First-principles data

DFT (r2SCAN) predicts that substitutional Zr on the Si site near the interface of orthorhombic Hf₀.₅Zr₀.₅O₂(100) on amorphous SiO₂ (layer: amorphous SiO₂, distance from interface 1: 2.0 Å, bonded atoms: 4 O) (remark: one site in one model; shallow levels aren't counted) has a stable charge across the gap of orthorhombic Hf0.5Zr0.5O2 of 0.00 e.